trigonal Ho2CF2 (P-3m1)
functional: DFT (r2SCAN)
remark: 4f levels left out
dE_g/dP: -2.2 meV/GPa
calculated change in band gap per unit volumetric strain: 0.29 eV
calculated hydrostatic deformation potential of the lowest direct gap (dE/d ln V): 0.68 eV
bulk modulus under hydrostatic loading: 132 GPa

orthorhombic Cd3Tb2Ba4S10 (Cmc21)
functional: r²SCAN+rVV10
occupied S 3p band centre relative to the VBM: -1.63 eV

Ba2FeMoO6 (Immm)
functional: r²SCAN+U
c-axis hole effective mass: 2.0 m0
hole effective mass along a: 4.2 m0
b-axis hole effective mass: 6.3 m0

YZrNi4 (F-43m)
functional: DFT (r2SCAN)
imaginary part of the interband dielectric function at 0.5 eV: 60
imaginary part of the interband dielectric function at 0.75 eV: 82
imaginary part of the interband dielectric function at 1 eV: 38
imaginary part of the interband dielectric function at 1.25 eV: 40
imaginary part of the interband dielectric function at 1.5 eV: 51
imaginary part of the interband dielectric function at 2 eV: 26